We ran r2SCAN+D3(BJ) on VS2 [R-3m] (+0.8% biaxial strain in the (0001) plane) and found that its strain along the (0001) plane normal is 0.491 %. When TiSnPtSe6 (titanium tin platinum selenide) [P3m1] (+3.6% biaxial strain in the (0001) plane) is calculated with r2SCAN+D3(BJ), the strain along the (0001) plane normal is -4.162 %. We ran r²SCAN on Ge5SSe2Te2 [R3m] (+2% biaxial strain in the (0001) plane) and found that its strain along the (0001) plane normal is -2.608 %. When Ca2Rh3As [R-3m] (+1% biaxial strain in the (0001) plane) is calculated with r²SCAN, the strain along the (0001) plane normal is -0.771 %.